First-principles data

A (10-10)-oriented surface of Pd2AuZn6 (P-62m) (film 12.7 angstroms in thickness) was studied in TM (remark: doubtful: it includes the strain energy of another functional's geometry), where its surface formation energy equals 1.58 J m⁻². A (110)-oriented surface of ZrRuCoGa (F-43m) (film 10.8 angstroms in thickness) was studied in PET-OMat-S (machine-learned potential), where its surface formation energy equals 1.85 J m⁻². A (010)-oriented surface of Co4Al5Si (C2/m) (film 4.0 angstroms in thickness) was studied in r2SCAN-L (remark: doubtful: it includes the strain energy of another functional's geometry), where its surface formation energy equals 1.85 J m⁻². Within WC, a (10-10)-oriented surface of Zr3Ti3GeSi2 (P-62m) (film 18.2 angstroms in thickness) (remark: doubtful: it includes the strain energy of another functional's geometry) is found to have a surface formation energy of 2.59 J m⁻². The (010) surface of Zr2ZnAl (Amm2) (8.4 Å film) was studied in DFT-HSE06 (remark: doubtful: it includes the strain energy of another functional's geometry), where its surface formation energy equals 1.85 J m⁻². A (110)-oriented surface of KSrRhH6 (F-43m) (film 5.4 angstroms in thickness) was studied in mBEEF (remark: doubtful: it includes the strain energy of another functional's geometry), where its surface formation energy equals 0.37 J m⁻². The (100) surface of PtZn3 (I4/mmm) (5.6 Å film) was studied in MACE-MPA-0 (machine-learned potential), where its surface formation energy equals 1.18 J m⁻². Within PBEsol+U, a (001)-oriented surface of CuBiO3 (P2_1/c) (film 4.2 angstroms in thickness) (remark: doubtful: it includes the strain energy of another functional's geometry) is found to have a surface formation energy of 0.50 J m⁻². A (010)-oriented surface of BaSnS3 (Pnma) (film 3.9 angstroms in thickness) was studied in DFT-r2SCAN, where its surface formation energy equals 0.23 J m⁻². A (110)-oriented surface of Au5Sn4 (I4/m) (film 14.4 angstroms in thickness) was studied in DFT-HSE06 (remark: doubtful: it includes the strain energy of another functional's geometry), where its surface formation energy equals 0.37 J m⁻². A (110)-oriented surface of ReO3-type calcium zirconium hexafluoride (film 12.0 angstroms in thickness) was studied in DFT-HSE06, where its surface formation energy equals 0.54 J m⁻². Within r2SCAN+rVV10, a (10-10)-oriented surface of CaMgSc2Zn4 (R-3m) (film 5.4 angstroms in thickness) is found to have a surface formation energy of 1.13 J m⁻².